DFT results

α-cristobalite SiO2(101) with 4.9 Si-CH3 per nm², C atom (in CHF2; bonded to H and 2 F, and to C of the surface) of reacted CF2 (turned into CHF2 (with H from the slab, on C)), coverage 0.61 per nm² | HSE06 ΔSCF on r2SCAN+rVV10 geometries (remark: not checked against measurements; other products may be lower) | C 1s chemical shift referenced to the carbon atom bonded to 2 F in the free CF<sub>2</sub> molecule: -3.84 eV